Calculated properties

- HSnTh (Cmcm): r2SCAN magnetic moment 0.0 μB/atom
- Li3TiS3Br (R3m): r2SCAN magnetic moment 0.0 μB/atom
- CuTaS2 (P63/mmc): r2SCAN magnetic moment 0.0 μB/atom
- O4SnW (C2/c): r²SCAN+rVV10 magnetic moment 0.0 μB/atom
- C7Ge2Nb6Zr3 (P-3m1): r2SCAN magnetic moment 0.0 μB/atom
- CsCuLa2Se3Te (Cmcm): r2SCAN magnetic moment 0.0 μB/atom
- As2Mo6S6Tb (R-3): r2SCAN (remark: 4f moments left out) magnetic moment 0.0 μB/atom
- Al2NiZn (P4/mmm): r2SCAN magnetic moment 0.0 μB/atom
- CaHgK2 (Pbcm): r²SCAN+rVV10 magnetic moment 0.0 μB/atom
- PtS2Tl2 (Cmce): r²SCAN+rVV10 magnetic moment 0.0 μB/atom
- AlHg2PSe2 (Cmc21): HSE06 magnetic moment 0.0 μB/atom
- MoTc2Zr (Fm-3m): PBEsol magnetic moment 0.0 μB/atom
- S3SnSr (Pnma): HSE06+D3 magnetic moment 0.0 μB/atom
- Al2GaInZn (I4mm): r2SCAN magnetic moment 0.0 μB/atom
- As2NaNi2 (I4/mmm): r2SCAN magnetic moment 0.0 μB/atom
- Na2Sb4O7 (C2/c): r2SCAN magnetic moment 0.0 μB/atom
- ZrTiSe2S4 (Pm): r²SCAN+rVV10 magnetic moment 0.0 μB/atom
- AgMnSb (P4/nmm): r2SCAN magnetic moment 0.0 μB/atom
- BrCl (Cmcm): rev-vdW-DF2 magnetic moment 0.0 μB/atom
- Si2Tc2Th (I4/mmm): r2SCAN magnetic moment 0.0 μB/atom
- NiBi6I (C2/m): r²SCAN+rVV10 magnetic moment 0.0 μB/atom
- Ca3IrPt2Cd3 (P-62m): r2SCAN magnetic moment 0.0 μB/atom
- CdCl2O2Sr2 (C2/m): r2SCAN magnetic moment 0.0 μB/atom
- LiNaS2Zn (Amm2): r2SCAN magnetic moment 0.0 μB/atom
- AsHLi2Ni (R3m): r2SCAN magnetic moment 0.0 μB/atom
- H6Li4Pt (C2/m): r2SCAN magnetic moment 0.0 μB/atom
- Cd2O4Rb2Sr (C2/m): r2SCAN magnetic moment 0.0 μB/atom
- C6I9Y8 (C2/m): r²SCAN+rVV10 magnetic moment 0.0 μB/atom
- RhI2Cl (C2/m): r²SCAN+rVV10 magnetic moment 0.0 μB/atom
- F7Lu2Rb (Cccm): r2SCAN magnetic moment 0.0 μB/atom
- AlCl3O3 (P63/m): r²SCAN+D4 magnetic moment 0.0 μB/atom
- AuC6Cs2 (P-3m1): PBE magnetic moment 0.0 μB/atom